DFT results

Within r²SCAN, Se on N's site in YAl3N4 [Cm] (an ordered alloy, on the 2a site with 4 Al neighbours at a mean 2.02 Å) is found to have a closest selenium–aluminum distance, charge state +1 of 2.40 Å and a displacement of Se from the lattice site in charge state +1 of 0.11 Å.
The point defect Se_As in cubic In₃AlAs₄ [P4̄3m] (alloy with ordered site occupancies) was studied in DD-RSH-CAM, where its closest selenium–aluminum distance, charge state +1 equals 2.52 Å and its displacement of Se from the lattice site in charge state +1 equals 0.00 Å.